* Ga5AlSb3As3 (P3m1): MACE-MPA-0 (machine-learned potential) elastic modulus C44 23.31 GPa, Poisson's ratio (Hill) 0.287, HV (empirical estimate) 3.890 GPa, isotropic aggregate VP 4.162 km s⁻¹, transverse elastic wave velocity in the polycrystal 2.273 km s⁻¹, θD from elastic constants 252.2 K
* ScSiSe3 (P-31m): PET-OMAD-S+D3(BJ) (machine-learned potential) elastic modulus C44 17.13 GPa, Poisson's ratio (Hill) 0.230
* BaPb₃O₄ (P6̄2c): MACE-MPA-0 (machine-learned potential) elastic modulus C44 15.05 GPa, Poisson's ratio (Hill) 0.263, isotropic aggregate VP 2.280 km s⁻¹, transverse elastic wave velocity in the polycrystal 1.293 km s⁻¹, θD from elastic constants 151.5 K
* Sc₂SbS (R3̄m): MACE-MPA-0 (machine-learned potential) elastic modulus C44 63.74 GPa, Poisson's ratio (Hill) 0.238, isotropic aggregate VP 5.210 km s⁻¹, transverse elastic wave velocity in the polycrystal 3.056 km s⁻¹, θD from elastic constants 364.0 K
* Fe₄AuGeC₂ (P6̄m2): DFT-r2SCAN elastic modulus C44 -14.71 GPa, maximum spin magnetic moment on a single atom 1.877 μ_B
* ScB₆As₇ (R3): PET-OMat-S (machine-learned potential) elastic modulus C44 52.30 GPa, Poisson's ratio (Hill) 0.279, isotropic aggregate VP 6.092 km s⁻¹, transverse elastic wave velocity in the polycrystal 3.373 km s⁻¹, θD from elastic constants 445.7 K
* La₂NAs (P4/mmm): DFT-r2SCAN elastic modulus C44 45.77 GPa, Poisson's ratio (Hill) 0.238, isotropic aggregate VP 5.088 km s⁻¹, transverse elastic wave velocity in the polycrystal 2.984 km s⁻¹, θD from elastic constants 338.3 K
* Fe₃MnNi₁₂ (P4/mmm): PET-OMat-S (machine-learned potential) elastic modulus C44 133.9 GPa, Poisson's ratio (Hill) 0.262, isotropic aggregate VP 5.800 km s⁻¹, transverse elastic wave velocity in the polycrystal 3.295 km s⁻¹, θD from elastic constants 489.1 K
* ZnTe (P6₄22): vdW-DF2 elastic modulus C44 17.12 GPa, Poisson's ratio (Hill) 0.263, isotropic aggregate VP 3.337 km s⁻¹, transverse elastic wave velocity in the polycrystal 1.892 km s⁻¹, θD from elastic constants 202.1 K [lab value: ZnTe (F-43m): Poisson's ratio 0.31, longitudinal speed of sound 3.8 km/s (298 K); ZnTe (zincblende, F-43m): Debye temperature 223 K (from elastic constants, low-temperature limit)]
* Hf₄InGaN₂ (P6̄m2): PET-OMat-S (machine-learned potential) elastic modulus C44 96.91 GPa, Poisson's ratio (Hill) 0.256, isotropic aggregate VP 4.702 km s⁻¹, transverse elastic wave velocity in the polycrystal 2.694 km s⁻¹, θD from elastic constants 351.7 K
* Ag₆CdGa (P4/mmm): PET-MAD-S 1.6 (machine-learned potential) elastic modulus C44 34.48 GPa, Poisson's ratio (Hill) 0.375, isotropic aggregate VP 3.303 km s⁻¹, transverse elastic wave velocity in the polycrystal 1.477 km s⁻¹, θD from elastic constants 191.1 K
* LiAgSi2 (P-6m2): DFT-PBEsol elastic modulus C44 -3.28 GPa
* NbCo₄Al₃ (P4/mmm): MACE-MPA-0 (machine-learned potential) elastic modulus C44 108.0 GPa, Poisson's ratio (Hill) 0.280, isotropic aggregate VP 6.802 km s⁻¹, transverse elastic wave velocity in the polycrystal 3.758 km s⁻¹, θD from elastic constants 539.4 K
* CoNi₂Cu₂ (P3̄m1): MACE-MPA-0 (machine-learned potential) elastic modulus C44 63.37 GPa, Poisson's ratio (Hill) 0.309, isotropic aggregate VP 5.644 km s⁻¹, transverse elastic wave velocity in the polycrystal 2.965 km s⁻¹, θD from elastic constants 439.2 K
* Ga₈N₇Sb (I4̄2m): PET-OMat-S (machine-learned potential) elastic modulus C44 95.56 GPa, Poisson's ratio (Hill) 0.264, HV (empirical estimate) 11.21 GPa, isotropic aggregate VP 6.222 km s⁻¹, transverse elastic wave velocity in the polycrystal 3.525 km s⁻¹, θD from elastic constants 490.1 K
* BaSrHg₂P₂ (P3̄m1): MACE-MPA-0 (machine-learned potential) elastic modulus C44 22.44 GPa, Poisson's ratio (Hill) 0.360, isotropic aggregate VP 2.878 km s⁻¹, transverse elastic wave velocity in the polycrystal 1.347 km s⁻¹, θD from elastic constants 148.0 K
* VCo₂Pt (P4/mmm): SevenNet-0 (machine-learned potential) elastic modulus C44 77.99 GPa, Poisson's ratio (Hill) 0.390, isotropic aggregate VP 5.040 km s⁻¹, transverse elastic wave velocity in the polycrystal 2.140 km s⁻¹, θD from elastic constants 311.7 K
* MnCo₇ (P6̄m2): SevenNet-l3i5 (machine-learned potential) elastic modulus C44 63.70 GPa, Poisson's ratio (Hill) 0.203, isotropic aggregate VP 4.824 km s⁻¹, transverse elastic wave velocity in the polycrystal 2.946 km s⁻¹, θD from elastic constants 443.7 K
* Be₂Mg₃SSe₄ (I4̄m2): PET-MAD-S 1.6 (machine-learned potential) elastic modulus C44 29.24 GPa, Poisson's ratio (Hill) 0.299, isotropic aggregate VP 5.293 km s⁻¹, transverse elastic wave velocity in the polycrystal 2.833 km s⁻¹, θD from elastic constants 337.9 K
* Ba4IrSe6 (R-3c): MACE-MPA-0 (machine-learned potential) elastic modulus C44 8.62 GPa, Poisson's ratio (Hill) 0.307, isotropic aggregate VP 2.724 km s⁻¹, transverse elastic wave velocity in the polycrystal 1.437 km s⁻¹, θD from elastic constants 151.0 K
* W₂Co₃Cu (R3̄m): PET-OMat-S (machine-learned potential) elastic modulus C44 108.5 GPa, Poisson's ratio (Hill) 0.287, isotropic aggregate VP 5.354 km s⁻¹, transverse elastic wave velocity in the polycrystal 2.929 km s⁻¹, θD from elastic constants 421.4 K
* MoRu₃Si₂ (P4/mmm): SevenNet-l3i5 (machine-learned potential) elastic modulus C44 71.51 GPa, Poisson's ratio (Hill) 0.384, isotropic aggregate VP 6.415 km s⁻¹, transverse elastic wave velocity in the polycrystal 2.782 km s⁻¹, θD from elastic constants 393.0 K
* Cs₂TlGaCl₆ (P4/mmm): PET-OMAD-S (machine-learned potential) elastic modulus C44 7.75 GPa, Poisson's ratio (Hill) 0.319, isotropic aggregate VP 3.122 km s⁻¹, transverse elastic wave velocity in the polycrystal 1.608 km s⁻¹, θD from elastic constants 172.7 K
* Rb2CdPbTe4 (I-42m): PET-OMAD-S (machine-learned potential) elastic modulus C44 3.77 GPa, Poisson's ratio (Hill) 0.330, isotropic aggregate VP 2.136 km s⁻¹, transverse elastic wave velocity in the polycrystal 1.076 km s⁻¹, θD from elastic constants 109.2 K
* Mg₄Sn₂S₃Te₃ (P3m1): PET-MAD-S 1.6 (machine-learned potential) elastic modulus C44 33.10 GPa, Poisson's ratio (Hill) 0.267, isotropic aggregate VP 4.479 km s⁻¹, transverse elastic wave velocity in the polycrystal 2.526 km s⁻¹, θD from elastic constants 290.6 K
* TiNbInC (P-3m1), on the lattice of HfNbInC: MACE-MPA-0 (machine-learned potential) elastic modulus C44 56.07 GPa, Poisson's ratio (Hill) 0.226, isotropic aggregate VP 5.343 km s⁻¹, transverse elastic wave velocity in the polycrystal 3.181 km s⁻¹, θD from elastic constants 407.7 K
* MgSnF6 (P312): PET-MAD-S 1.6 (machine-learned potential) elastic modulus C44 54.39 GPa, Poisson's ratio (Hill) 0.209, isotropic aggregate VP 4.988 km s⁻¹, transverse elastic wave velocity in the polycrystal 3.026 km s⁻¹, θD from elastic constants 429.6 K
* SnSi₄CGe₄ (I4̄m2): MACE-MPA-0 (machine-learned potential) elastic modulus C44 25.64 GPa, Poisson's ratio (Hill) 0.360, HV (empirical estimate) 3.479 GPa, isotropic aggregate VP 4.911 km s⁻¹, transverse elastic wave velocity in the polycrystal 2.298 km s⁻¹, θD from elastic constants 282.3 K
* Sr₄N₂FI (R3̄m): PET-MAD-S 1.6 (machine-learned potential) elastic modulus C44 21.03 GPa, Poisson's ratio (Hill) 0.255, isotropic aggregate VP 4.250 km s⁻¹, transverse elastic wave velocity in the polycrystal 2.438 km s⁻¹, θD from elastic constants 283.9 K
* HfZrIr₂Co₂Tl₂ (P4̄m2): MACE-MPA-0 (machine-learned potential) elastic modulus C44 87.43 GPa, Poisson's ratio (Hill) 0.394, isotropic aggregate VP 3.847 km s⁻¹, transverse elastic wave velocity in the polycrystal 1.611 km s⁻¹, θD from elastic constants 211.7 K
* Zn3ScInSe6 (R3): SevenNet-0 (machine-learned potential) elastic modulus C44 13.66 GPa, Poisson's ratio (Hill) 0.302, isotropic aggregate VP 3.291 km s⁻¹, transverse elastic wave velocity in the polycrystal 1.754 km s⁻¹, θD from elastic constants 195.2 K
* VNi₇ (I4/mmm): SevenNet-l3i5 (machine-learned potential) elastic modulus C44 106.0 GPa, Poisson's ratio (Hill) 0.345, isotropic aggregate VP 5.875 km s⁻¹, transverse elastic wave velocity in the polycrystal 2.859 km s⁻¹, θD from elastic constants 430.5 K